Q: What does r²SCAN+rVV10 give for PdCoO2(0001) deposited on Pd2Ge(11-21)?
A: The work of separation W_sep is 4.03 J m-2, the minimum interfacial distance is 2.37 angstrom and the ΔΦ (PdCoO2 relative to Pd2Ge) is -0.47 eV.